Computed values

Compound  Symmetry  System  Theory  Remark  Result
monoclinic HfO2  P21/c  Zr on Hf's site, net spin 0 μB at charge 0 and 1 μB at charge -1  HISS  from an extrapolated curve; such barriers missed their lab check, and real ones can be far lower  Marcus barrier height for electron trapping at the defect with charge 0 0.11 eV
silicon-I  -  Mo_i, total magnetic moment 1 μB for q = +1 and 0 μB for q = 0  DD-r2SCAN  such barriers missed their lab check, and real ones can be far lower  Marcus barrier height for electron trapping at the defect with charge +1 2.00 eV; Marcus barrier for hole capture in charge state 0 0.12 eV